Formula & Space group & Case & Theory & Computed direct gap Eg,dir [eV] & Strain energy per atom [meV per atom] & Mean in-plane stress σ∥ (positive = tensile) [GPa] \\
\hline
trigonal Ga₄AlBAs₆ & P3m1, no. 156 & +1% biaxial strain in the (11-20) plane & HSE & 0.642 & 2.259 & 1.697 \\